W_3 on α-cristobalite SiO2(101) with 4.9 Cl/nm², not reacted with the substrate; DFT-PBEsol (remark: the same calculation in r2SCAN+rVV10 missed its lab check; rests on an intact structure that is metastable against reacting with the surface); energy of the heaped or upright form less the flat-lying form -0.34 eV
a 5-atom Cu cluster on bare WC(0001), ending in W, unreacted with the surface; r²SCAN+rVV10 (remark: this method missed its lab check); energy of the heaped or upright form less the flat-lying form 1.01 eV
Ir_6 cluster on monolayer MoS2, not reacted with the substrate; HSE06+D3(BJ)//r²SCAN+rVV10 (remark: the same calculation in r2SCAN+rVV10 missed its lab check; the program warned about an electronic state); energy of the heaped or upright form less the flat-lying form -0.63 eV
Au_6 cluster on the clean Ti-terminated TiN(111) surface, not reacted with the substrate; r²SCAN+rVV10 (remark: this method missed its lab check; a larger cell may hold a lower, longer shape; the program warned about an electronic state; the slab's magnetism may be an artefact); energy of the heaped or upright form less the flat-lying form 1.26 eV